1. the aqueous conversion of [Pb(C3H4N2)(OH)(H2O)2]⁺ (distorted seesaw, singlet, ligand bound by 1 ring N, protonated at ring N) to [Pb(C3H4N2)(OH)]⁺ (bent, singlet, ligand bound by 1 ring N, protonated at ring N), balanced by liquid water; ligand, in any protonation state: pyrazole: LC-ωPBE-D3(BJ)/SMD//B3LYP-D4 with no outer waters (remark: not checked against measurements) standard Gibbs energy change at 25 °C 3.0 kJ/mol
2. the aqueous conversion of [BiCl2(OH)(H2O)2] (distorted square pyramidal, singlet) to [BiCl2(OH)] (trigonal pyramidal, singlet), balanced by liquid water: LC-ωPBE-D3(BJ)/SMD//B3LYP-D4 with no outer waters (remark: not checked against measurements) standard Gibbs energy change at 25 °C -8.3 kJ/mol
3. aqueous conversion of C4H5O6⁻ (singlet, protonated at alcohol O ×2 and carboxyl O) to C4H5O6⁻ (singlet, closed by a hydrogen bond from an acidic OH to another of its oxygens, protonated at alcohol O ×2 and carboxyl O), ligand, in any protonation state: L-tartrate: r2SCAN-D4/SMD//B3LYP-D4 with no outer waters (remark: not checked against measurements) standard Gibbs energy change at 25 °C -18.7 kJ/mol
4. the aqueous conversion of [MoO3(C2H4NO2)(H2O)]⁻ (distorted octahedral, singlet, ligand bound by 1 amine N and 1 carboxyl O) to [MoO3(C2H4NO2)]⁻ (trigonal bipyramidal, singlet, ligand bound by 1 amine N and 1 carboxyl O), balanced by liquid water; ligand, in any protonation state: glycinate: PBE0-D3(BJ)/SMD//B3LYP-D4 with no outer waters (remark: not checked against measurements) standard Gibbs energy change at 25 °C -11.7 kJ/mol
5. aqueous conversion of [Hg(H2O)6]²⁺ (octahedral, singlet) to [Hg(H2O)5]²⁺ (trigonal bipyramidal, singlet), balanced by liquid water: PBE0-D3(BJ)/SMD//B3LYP-D4 with no outer waters (remark: not checked against measurements) standard Gibbs energy change at 25 °C 5.3 kJ/mol
6. the aqueous conversion of [TiO(CHO2)(OH)(H2O)3] (distorted octahedral, singlet, ligand bound by 1 carboxyl O) to [Ti(CH2O2)(OH)4] (trigonal bipyramidal, singlet, ligand bound by 1 carboxyl O, protonated at carboxyl O), balanced by liquid water; ligand, in any protonation state: formate: ωB97M-V/SMD//B3LYP-D4 with no outer waters (remark: not checked against measurements) standard Gibbs energy change at 25 °C 3.8 kJ/mol
7. aqueous conversion of [Ni(NH3)3(OH)(H2O)2]⁺ (octahedral, triplet) to [Ni(NH3)3(OH)(H2O)]⁺ (square pyramidal, triplet), balanced by liquid water: LC-ωPBE-D3(BJ)/SMD//B3LYP-D4 with no outer waters (remark: not checked against measurements) standard Gibbs energy change at 25 °C -4.0 kJ/mol
8. the aqueous conversion of [Sc(C3H2O4)(H2O)4]⁺ (octahedral, singlet, ligand bound by 2 carboxyl O) to [Sc(C3H2O4)(H2O)5]⁺ (capped trigonal prismatic, singlet, ligand bound by 2 carboxyl O), balanced by liquid water; ligand, in any protonation state: malonate: r2SCAN-D4/SMD//B3LYP-D4 with no outer waters (remark: not checked against measurements) standard Gibbs energy change at 25 °C 3.8 kJ/mol